{"compound": "baddeleyite-type HfO2", "system": "silicon–lutetium defect pair (SiHf–LuHf), charge 0, spin 1/2, about C1 symmetry, nucleus: Si with 5 O at 1.67 to 1.84 Å, part of the defect, 2.95 Å from the atom with the most spin", "method": "PBEsol on HSE06 geometries", "remark": "a lower, rearranged state exists", "net spin on the atom (in its Voronoi cell) [electrons]": -0.002}
{"compound": "cubic Y2O3", "space_group": "Ia-3", "system": "Al on Y's site next to Si on Y's site, charge 0, spin 1/2, on the Y site with 6 O at a mean 2.28 Å and the Y site with 6 O at a mean 2.28 Å, about C1 symmetry, nucleus: Y with 6 O at 2.22 to 2.79 Å, 3.91 Å from the atom with the most spin", "method": "PBEsol on HSE06 geometries", "remark": "this charge is never the stable one", "net spin on the atom (in its Voronoi cell) [electrons]": 0.187}
{"compound": "alpha-Al2O3", "space_group": "R-3c", "system": "gallium–chlorine defect pair (GaAl–ClO), charge +2, spin 1/2, about C1 symmetry, nucleus: Al with 6 O at 1.83 to 1.98 Å, 1.94 Å from the atom with the most spin", "method": "DD-PBE0 on HSE06 geometries", "net spin on the atom (in its Voronoi cell) [electrons]": -0.004}
{"compound": "HfSiO4", "space_group": "I4_1/amd", "system": "phosphorus–fluorine defect pair (PSi–FO), charge -1, spin 1/2, about C1 symmetry, nucleus: O with 1 P at 1.78 Å and 2 Hf at 2.04 to 2.08 Å, 1.78 Å from the atom with the most spin", "method": "r2SCAN on HSE06 geometries", "remark": "this charge is never the stable one", "net spin on the atom (in its Voronoi cell) [electrons]": 0.129}
{"compound": "3C-SiC", "space_group": "F-43m", "system": "tungsten dopant on a silicon site (WSi), 3C polytype, charge 0, spin 1, about Td symmetry, nucleus: Si with 4 C at 1.88 to 1.89 Å, 5.35 Å from the atom with the most spin, mean of 12 alike", "method": "HSE06", "net spin on the atom (in its Voronoi cell) [electrons]": 0.001}
{"compound": "diamond cubic Si", "system": "nickel–boron defect pair (Ni_i–B_Si), charge 0, spin 1/2, about Cs symmetry, nucleus: Si with 1 B at 2.17 Å, 3 Si at 2.38 to 2.42 Å and 1 Ni at 2.54 Å, 2.54 Å from the atom with the most spin", "method": "HSE06", "net spin on the atom (in its Voronoi cell) [electrons]": 0.007, "net s spin on the atom (in its PAW sphere) [electrons]": 0.002, "net p spin on the atom (in its PAW sphere) [electrons]": 0.001, "net d spin on the atom (in its PAW sphere) [electrons]": 0.002}
{"compound": "cassiterite (SnO2)", "system": "nitrogen–nitrogen defect pair (NO–NO), charge 0, spin 1, about C2h symmetry, nucleus: Sn with 6 O at 2.04 to 2.07 Å, 4.71 Å from the atom with the most spin, mean of 2 alike", "method": "r2SCAN on HSE06 geometries", "net spin on the atom (in its Voronoi cell) [electrons]": -0.001}
{"compound": "wurtzite GaN", "space_group": "P6_3mc", "system": "mercury dopant on a gallium site (HgGa), charge 0, spin 1/2, about Cs symmetry, nucleus: Hg with 4 N at 2.17 to 2.32 Å, part of the defect, 2.32 Å from the atom with the most spin", "method": "PBEsol on HSE06 geometries", "net spin on the atom (in its Voronoi cell) [electrons]": 0.068}